Q: What does r²SCAN+rVV10 give for near-interface regular Al–O bond, a-Al2O3 on a-SiO2 (0.6 Å into the amorphous Al2O3 from interface 1, total charge 0, reaction: Al-O + H2O → Al-OH + H-O) (remark: one path at one site in one model; the bonds that change differ from those named; an end point may not be fully relaxed; more than one step, with one saddle converged; the path dips below its end; not checked against measurements)?
A: The energy of the transition state relative to the final state is 0.16 eV.

Q: What does rev-vdW-DF2 give for CHCHCHCCH adsorbed on the (010) surface of NiSi with mixed Ni/Si termination (lattice parameters b < a < c)?
A: The d_min(C–Si), adsorbate C to surface Si is 1.84 Å, the d_min(C–Ni), adsorbate C to surface Ni is 2.28 Å, the longest C–H bond in the adsorbed species is 1.12 Å and the longest C–C bond in the adsorbed species is 1.47 Å.

Task: estimate the r²SCAN-D4//ωB97X-D3(BJ) result for the gas-phase dissociative electron attachment e⁻ + SH(OMe) → S(OMe)⁻ + H (remark: not checked against measurements).
Answer: minimum energy thermochemically required for the reaction at 0 K 1.58 eV

Q: What does GGA-PBEsol give for the band of the Si-H stretch of SiH bonded to three Si (one mode per cell) at the reacting site after the step SiH4(g) → SiH3* + H* (at the two atoms of one dimer (bare Si and bare Si)) on clean 2×1-reconstructed Si(001) surface (supercell cross-section 2.4 nm²) (remark: the product may have lower forms)?
A: The harmonic frequency is 2088 1/cm.

Q: What does PBEsol ΔSCF on r²SCAN geometries give for the (V_O–F_O) defect complex in sapphire (Al2O3) (charge +1, atom: Al with 4 O at 1.85 to 2.04 Å and 1 F at 1.99 Å, 1.7 Å from the defect) (remark: such values missed their lab check, which had only other elements)?
A: The Al 2p binding energy shift with respect to the pristine bulk is 0.19 eV.

Q: What does DFT-LDA give for R-type 2L-BN in a sliding-induced stacking transition from Ab Bc to Ab Ca (stacking listed bottom to top, anions in uppercase) (remark: not checked against measurements)?
A: The lattice const. (fixed to the 1L value) is 2.489 Å, the change in the electrostatic potential step (top vacuum minus bottom vacuum) is -302.5 mV, the switchable 2D polarization (half the absolute change in out-of-plane dipole moment per unit area) is 1.339 pC/m, the sliding energy barrier is 4.65 meV per unit cell, the energy barrier per unit area for interlayer sliding is 0.867 meV Å⁻² and the maximum interlayer shear stress is 301 MPa.

Q: What does rev-vdW-DF2//r²SCAN+rVV10 give for the reaction C2H5S2* + H* → ethanedithiol at a full inhibitor layer of 1,2-ethanedithiol (bound by ethanedithiol + NH2* → C2H5S2* + NH3; 3.4 per nm²) on amorphous Si3N4 with 4.3 NH2 and 4.3 NH per nm² (1.16 nm² cell) (remark: r2SCAN+rVV10 missed its lab check on layers' densities and losses; a lower path may exist; its edge-sharing tetrahedra may be unusually reactive; one patch of a glass that a learned potential made; the products lie above the transition state; the reference surface relaxed to a lower form; the slab has a lower form)?
A: The energy barrier to reaction is 2.24 eV.

Q: What does PBEsol on rescaled r²SCAN geometries give for a free-standing wire, 0.58 nm across and running along [100], of orthorhombic TiSi2 in Fddd (a shortest and c longest, Ti3Si6 per period, 9 atoms in total) (remark: this method missed its lab check on elements' work functions; partly reconstructed from the ideal cut; counted from a Fermi level inside its gap)?
A: The WF is 4.02 eV.

Q: What does transition-state theory on optB88-vdW//r²SCAN+rVV10 give for MoO2Cl2 adsorbed on a full inhibitor layer of ethanethiol (bound by EtSH → C2H5S* + ½ H2; 5.0 per nm²), less one molecule per cell, on clean TiN(100) (1.78 nm² supercell, gas pressure 10 Pa) (remark: not checked against measurements; its electronic state is in doubt; the inhibitors move aside, over an unknown barrier; with estimated vibrations)?
A: The base-10 logarithm of the equilibrium fractional coverage of the intact adsorbate at 400 °C, without reactions is 0.0.

Q: What does DFT-LDA give for AlN in the flat-layer P6_3/mmc-type hexagonal structure (planarity imposed), with Ca on 4.17% and V on 2.08% of cation sites (zero stress, one Al45Ca2VN48 special quasirandom structure (SQS)) (remark: not checked against measurements)?
A: The a-axis lattice parameter is 3.305 Å and the c-axis lattice parameter is 4.138 Å.

Q: What does rev-vdW-DF2 give for the reaction CH3CHO* → CH3CO* + H* on Si-terminated IrSi(011) (axes b < a < c)?
A: The d(C–H) at the transition state for the bond being cleaved is 1.65 Å, the magnitude of the TS imaginary frequency with the slab atoms held fixed is 566 1/cm, the total net Bader charge of the adsorbed species in the TS geometry is -0.74 e and the ZPE correction to Ea,fwd is -0.14 eV.

Q: What does ωB97M-V/SMD//B3LYP-D4 give for the second intermediate in the aqueous cleavage of the Si-O bond of Si(OSiH3)F2-OSiH3 (a cluster model of SiO2) by HF with H3O⁺ (3 further explicit waters, etchant at 1 mol/L, its parts already together, associative path; at this point: adduct)?
A: The Wiberg bond index of the Si–O bond to the leaving group is 0.44, the IAO charge on the central Si atom is 2.02 e and the IAO partial charge of the leaving oxygen atom is -0.85 e.

Q: What does PBE0-D3(BJ)/SMD//B3LYP-D4 give for the aqueous cleavage of the Si-O bond of Si(OSi(OH)3)(OH)2-OSi(OH)3 (a cluster model of SiO2) by water (3 further explicit waters, in pure water, associative path) (remark: this method missed its lab check; the change with temperature is unreliable)?
A: The per-bond log10 TST rate (rate in s⁻¹) in water alone at T = 80 °C is -0.1 and the per-bond log10 TST rate (rate in s⁻¹) in water alone at T = 160 °C is 0.7.

Task: estimate the ωB97M-V//ωB97X-D3(BJ) result for gaseous MnMe2 (name: dimethylmanganese).
Answer: ground state multiplicity M 6

Q: What does r²SCAN+rVV10 give for a shorted capacitor of wurtzite AlN (0001) between NiSi2(110) electrodes (8 cation planes thick, fluorite-type NiSi2 strained to fit the film, abrupt single-domain model, at the interface that the polarization points away from) (remark: not checked against measurements; an electrode reconstructed)?
A: The areal number density of film N to electrode Si contacts is 9.6 per nm², the minimum N(film)–Si(electrode) interatomic distance d_min is 1.83 Å, the average contact length d_avg from nitrogen in the film to silicon in the electrode is 1.87 Å, the areal number density of film N to electrode Ni contacts is 2.4 per nm², the minimum N(film)–Ni(electrode) interatomic distance d_min is 2.01 Å and the average contact length d_avg from nitrogen in the film to nickel in the electrode is 2.01 Å.

Q: What does HSE06 on r²SCAN geometries give for an O atom (bonded to 3 Ga; 3.78 Å from the defect) at an O vacancy (charge +2; the missing O was bonded to 3 Ga; nearest metals Ga at 1.9 Å, Ga at 2.1 Å, Ga at 2.3 Å, Ga at 3.0 Å and Ga at 3.1 Å) in amorphous Ga2O3 (remark: such values missed their lab check; a learned potential made the glass; includes a lasting rearrangement of the glass)?
A: The C_Q (e²qQ/h) of ¹⁷O is 5.95 MHz.

Task: estimate the r²SCAN+rVV10 result for wurtzite GaN with Gd on 16.7% of the cation sites (stress-free, one quasi-random Ga40Gd8N48 cell, uniform polarization reversal through the layered hexagonal structure) (remark: 4f levels left out).
Answer: V/N_cation at the transition state 24.37 Å^3, c/a at the transition state 1.404 and computed Eg (at the transition state) 1.51 eV

Task: estimate the RPBE on r²SCAN+rVV10 geometries result for single Ag atom on free-standing monolayer 1H-MoSe2 with a single Mo vacancy (remark: the same calculation in r2SCAN+rVV10 missed its lab check).
Answer: maximum binding energy over all sites, relative to the free atom (positive = bound) 2.12 eV and energy at the global minimum site vs. adatom on the pristine sheet -1.96 eV

Task: estimate the HSE06 on r²SCAN geometries result for 1/2[1-10](111) slip in cubic SiC in F-43m (shuffle set, normal strain of +3% (positive = tensile), energies as enthalpies at that constant normal stress) (remark: not checked against measurements).
Answer: unstable stacking-fault energy, also relaxed sideways 3750 mJ/m²

Task: estimate the r²SCAN result for Ta_i in monoclinic ordered Ga0.125Al0.875N in Cm (chemically ordered alloy) (remark: the spin is unsure; a lower state may be missing; the guest may have taken a host atom's site).
Answer: N_unpaired (q = +4) 1 and on-site magnetic moment of Ta in the +4 charge state, integrated over the PAW sphere 0.38 Bohr magnetons

Q: What does GGA-PBEsol give for the polar Pca2₁ phase of HfO2 with 12.5 cat.% Gd and compensating vacancies on 3.12% of O sites ((001) film, equibiaxial strain +2%, one SQS realization, cell contents Hf28Gd4O62) (remark: not checked against measurements)?
A: The mean strain-clamped static permittivity, electronic plus ionic is 26.2, the static dielectric constant perpendicular to the film plane at constant strain is 29.0, the direction-averaged optical permittivity is 4.98, the static relative permittivity εr along the long axis a at constant strain is 21.8, the static relative permittivity εr along the b axis at constant strain is 27.7 and the static dielectric constant parallel to the polarization axis c at constant strain is 29.0.

Q: What does DD-RSH-CAM give for W_i in fluorite CaF2 (remark: the guest may have taken a host atom's site)?
A: The nearest-neighbour distance dNN of W (neighbour: F), charge +5 is 1.89 Å.

Task: estimate the r²SCAN result for B on Al's site next to interstitial H in wurtzite AlN in P63mc (charge -1, Cs symmetry, local vibrational mode: the 5th highest of 5, mostly of atoms other than the defect's H and B, in a phonon gap).
Answer: normalized kinetic energy distribution (KED) weight in the mode for a neighboring Al atom 1.83 Å away from the defect's H 0.03

Q: What does PBE0-D3(BJ)//ωB97X-D3(BJ) give for the gas-phase ion-pair formation e⁻ + Ta(OMe)2 → Ta(OMe)⁺ + OCH3⁻ + e⁻ (remark: not checked against measurements; a ground state's spin is unsure)?
A: The minimum energy thermochemically required for the reaction at 0 K is 10.22 eV.